Computed values

Calculations on the reaction GaCl(g) → GaCl* (adsorption of a growth species) on clean AlAs(001)-c(4×4)β (1.28 nm² cell) with RPBE//r²SCAN+rVV10 (remark: not checked against measurements; a bond of the slab itself opens) yield an E_ads (negative = bound) of -0.27 eV.

With ωB97M-V//r²SCAN+rVV10, we obtain for the reaction AlCH3(g) → AlCH3* (adsorption of a growth species) on H/GaN(000-1) (H on three top atoms in four, 1.05 nm² cell) (remark: not checked against measurements) an E_ads (negative for exothermic adsorption) of -1.61 eV.

Calculations on atomic phosphorus on Cu(100) (1.7 P atoms/nm², most stable site) with BEEF-vdW on rescaled rev-vdW-DF2 geometries (remark: the same calculation in rev-vdW-DF2 missed its lab check on pure metals) yield a ΔE_P = E(P*) + (3/2) E(H2, gas) − E(*) − E(PH3, gas) of -0.88 eV.

With BEEF-vdW on rescaled rev-vdW-DF2 geometries, we obtain for Cl(ads) on the Si-terminated (10-12) face of TaSi2 (1.0 Cl atoms/nm², most stable site) (remark: the same calculation in rev-vdW-DF2 missed its lab check on pure metals; a host atom moved far off its site) an energy of HCl(g) → adsorbed Cl + ½ H2(g), negative if exothermic of -1.14 eV.

With rev-vdW-DF2, we obtain for atomic P on the Si-terminated PtSi(011) surface (axes b < a < c, 1.3 P atoms/nm², most stable site) (remark: this method missed its lab check on pure metals) a ΔE_P = E(P*) + (3/2) E(H2, gas) − E(*) − E(PH3, gas) of -0.28 eV.

With rev-vdW-DF2 on r²SCAN+rVV10 geometries, we obtain for one CH4 molecule on free-standing graphene with a 16-atom hole (four rings, fused as in pyrene) whose 10 rim atoms are replaced by O (remark: r2SCAN+rVV10 missed its lab check on the few such cases measured) an energy of the physisorbed state relative to the separated adsorbate and surface of -0.118 eV.

With RPBE-D3(0) on r²SCAN+rVV10 geometries, we obtain for one H2S molecule on suspended single-layer hexagonal BN containing an 16-atom vacancy of four rings fused as in pyrene, with 10 edge atoms each passivated by a single H (the relaxed defect's two sides differ, and one is called the upper) (remark: r2SCAN+rVV10 missed its lab check on the few such cases measured) an E_ads in the upper-side physisorption well (negative = bound) of -0.340 eV.

Calculations on one N2 molecule on free-standing monolayer 1H-WS2 with two S vacancies, one in each face at the closest possible separation with HSE06-D3(BJ) on r²SCAN+rVV10 geometries (remark: r2SCAN+rVV10 missed its lab check on the few such cases measured; the molecule can also react with the sheet) yield an energy of the physisorbed state relative to the separated adsorbate and surface of -0.206 eV.